Computed values

When Na$_2$HfTeO$_6$ (R$\bar{3}$) is calculated with CAM-B3LYP+SOC, the bulk modulus is 154 GPa. When Hf$_2$CuH$_2$ (I4/mmm) is calculated with SevenNet-0 (machine-learned potential) (remark: doubtful: it relaxed to a cell whose proportions differ from the given one's by over 8%), the bulk modulus is 118 GPa.